Formula & Space group & Method & E$_f$ [eV per atom] \\
\hline
tetragonal Mg$_5$Ag$_2$Sb$_4$ & P$\bar{4}$2m, no. 111 & DFT-r2SCAN & -0.34 \\
KSrIrWO6 & F-43m & r²SCAN+U & -2.15 \\